Simulation summary

According to r2SCAN, RbSeO4F (P-1, triclinic) has a mean electron effective mass of 2.83 m_e. At the PBEsol level, La4Ti3O12 (R-3, rhombohedral) shows a mean electron effective mass of 1.60 m_e. At the r2SCAN level, Cd3HgZn4Te8 (R3m, rhombohedral) shows a mean electron effective mass of 0.08 m_e. According to r2SCAN+D3(BJ)-ATM, C4Br4S3 (P-1, triclinic) (biaxial ε_∥ = +1.5%, (010) plane) has a mean electron effective mass of 1.60 m_e. According to HSEsol, As2S2Se (R-3m, rhombohedral) has a mean electron effective mass of 0.18 m_e. According to r2SCAN, Li2CN2 (I4/mmm, tetragonal) (+1% biaxial strain parallel to (001), zero out-of-plane strain) has a mean electron effective mass of 0.74 m_e. At the SOGGA11 level, CH3Br (P2_1/c, monoclinic) shows a mean electron effective mass of 1.58 m_e. According to HSE06+D3, C14H24Ge2 (C2/m, monoclinic) (remark: doubtful) has a mean electron effective mass of 2.35 m_e. According to rev-vdW-DF2, Ge3Bi2Te6 (R-3m, rhombohedral) has a mean electron effective mass of 0.11 m_e. According to r2SCAN, SrO (Pm-3m) (at 20 GPa) has a mean electron effective mass of 0.46 m_e. When SrO (Fm-3m) at ambient pressure is measured, the electron mass is 0.77 m_e (polaron, Hall mobility). According to r2SCAN, MnZrO3 (R3c, rhombohedral) (remark: doubtful) has a mean electron effective mass of 2.72 m_e. At the PBEsol level, BaSn3O4 (P-62c) shows a mean electron effective mass of 0.50 m_e.